Calculated properties

crystal	case	theory	remark	result
polar o-HfO<sub>2</sub> with 6.25% of the cations replaced by Ce	(001) film at -1% biaxial strain, one quasi-random Hf30Ce2O64 cell, single domain, axis 1 the long one and 3 along the polarization as counted from fluorite	LDA	not checked against measurements	C11 445 GPa; C22 416 GPa; C33 414 GPa; C23 153 GPa; C13 150 GPa; C12 194 GPa
polar orthorhombic (Pca21) HfO2 with Sc on 6.25% of the cation sites and compensating vacancies on 1.56% of the O sites	(001) film at -2% biaxial strain, one quasi-random Hf30Sc2O63 cell, single domain, axis 1 the long one and 3 along the polarization as counted from fluorite	LDA	not checked against measurements	C11 470 GPa; C22 416 GPa; C33 439 GPa; C23 161 GPa; C13 158 GPa; C12 215 GPa
ZrO<sub>2</sub> (polar orthorhombic Pca2₁) doped with Gd on 6.25% of the cation sublattice and charge-balanced by vacancies on 1.56% of O sites	(001) film at -1% biaxial strain, one quasi-random Zr30Gd2O63 cell, single domain, axis 1 the long one and 3 along the polarization as counted from fluorite	GGA-PBEsol	not checked against measurements	C11 364 GPa; C22 375 GPa; C33 388 GPa; C23 141 GPa; C13 128 GPa; C12 169 GPa
wurtzite-type ZnO	(0001) film at -3% biaxial strain, single domain	r2SCAN+rVV10	not checked against measurements	C11 215 GPa; C12 143 GPa; C13 134 GPa; C33 290 GPa; C44 29 GPa
wurtzite Al<sub>0.67</sub>Sc<sub>0.33</sub>N with oxygen substituted on 6.25% of anion sites and a compensating cation-vacancy concentration of 2.08% of cation sites	stress-free, one quasi-random Al31Sc16N45O3 cell, single domain	r²SCAN	not checked against measurements	C11 297 GPa; C12 143 GPa; C13 122 GPa; C33 208 GPa; C44 98 GPa
Be-doped wurtzite ZnO with Be on 8.33% of cation sites	(0001) film at +1% biaxial strain, one quasi-random Zn44Be4O48 cell, single domain	LDA	not checked against measurements	C11 227 GPa; C12 132 GPa; C13 118 GPa; C33 230 GPa; C44 44 GPa
polar o-Hf<sub>0.5</sub>Zr<sub>0.5</sub>O<sub>2</sub> with 6.25% of the cations replaced by Ce	(001) film at +1% biaxial strain, one quasi-random Hf15Zr15Ce2O64 cell, single domain, axis 1 the long one and 3 along the polarization as counted from fluorite	r²SCAN	not checked against measurements	C11 294 GPa; C22 380 GPa; C33 369 GPa; C23 121 GPa; C13 86 GPa; C12 106 GPa
Sc/V co-substituted Pca2₁ ZrO<sub>2</sub> (Sc on 3.12% of cation sites, V on 3.12% of cation sites)	stress-free, one quasi-random Zr30ScVO64 cell, single domain, axis 1 the long one and 3 along the polarization as counted from fluorite	GGA-PBEsol	not checked against measurements	C11 320 GPa; C22 359 GPa; C33 356 GPa; C23 121 GPa; C13 100 GPa; C12 124 GPa